DFT results

* one HCl molecule on free-standing monolayer h-BN with a triangular nine-atom hole (six B and three N) whose 9 rim atoms each carry one H, dissociated: r²SCAN+rVV10 (remark: Cl comes free of the sheet; one such state, which may not be the lowest) Bader charge of the molecule's atoms together -0.24 e, d_min(H_mol–N_sheet) 1.12 Å, net spin magnetisation 0.00 Bohr magnetons